## C₁₂H₁₄N₄O₂ (No. 14), at 4.5 GPa
HSE06+D3 results
calculated band gap Eg: 4.06 eV

## ZnSnO₂ (zinc tin oxide) (No. 74)
r2SCAN+D3(BJ) results
calculated band gap Eg: 1.68 eV

## PbCdSn₂Se₄ (lead cadmium tin selenide) (No. 69)
TM results
calculated band gap Eg: 0.00 eV

## L10 AuCu (P4/mmm)
DFT-HSE06 results
remark: doubtful: it relaxed to a cell whose proportions differ from the given one's by over 8%
calculated band gap Eg: 0.00 eV